With transition-state theory on rev-vdW-DF2//r2SCAN+rVV10, we obtain for the reaction Si(OH)(OtBu)3 → Si(OH)(OtBu)2* + OtBu* (Si(OH)(OtBu)3 = tris(tert-butoxy)(hydroxy)silane) on bare W(110) (1.13 nm² cell, gas at 10 Pa) (remark: this method missed its lab check on sticking probabilities; crowded by its periodic images; the adsorbed molecule has a nearly broken bond; with estimated vibrations) an Arrhenius activation energy E<sub>a</sub> with the adsorbed state as initial state, T = 250 °C of 0.07 eV and a log10 k<sub>fwd</sub> (k<sub>fwd</sub> in s⁻¹, adsorbed reactant) at 250 °C of 12.1. Calculations on the reaction [C2H3O2]* + Mo(MeCp)(CO)2(NO) → [C2H3O2]Mo(MeCp)(CO)(NO)* + CO (Mo(MeCp)(CO)2(NO) = dicarbonyl(methylcyclopentadienyl)(nitrosyl)molybdenum) at a full inhibitor layer of acetic acid (bound by AcOH → C2H3O2* + ½ H2; 5.6 per nm²) on bare TiN(100) surface (1.78 nm² cell, gas at 10 Pa) with transition-state theory on optB88-vdW//r2SCAN+rVV10 (remark: not checked against measurements; a higher saddle may lie on the way; an unconfirmed saddle; other bonds change too; with estimated vibrations) yield an Arrhenius activation energy E<sub>a</sub> with the adsorbed state as initial state, T = 250 °C of 2.15 eV, a log10 k<sub>fwd</sub> (k<sub>fwd</sub> in s⁻¹, adsorbed reactant) at 250 °C of -10.3, a log10 of the back-reaction rate constant in s⁻¹ at 250 °C of 9.7 and a log10 of the reactive uptake coefficient at 250 °C of -23.4.